According to r2SCAN, CsReCl₆ (space group R3̄) has a ΔHf of -1.3 eV atom⁻¹.

At the mBEEF level, ScAgTe2 (space group R3m) shows a ΔHf of -0.9 eV atom⁻¹.

According to r2SCAN, Pt₅Au (space group Cmmm) has a ΔHf of 0.0 eV atom⁻¹.

According to r2SCAN, Ca₃Sn₂GeTe₆ (space group P1) has a ΔHf of -1.0 eV atom⁻¹.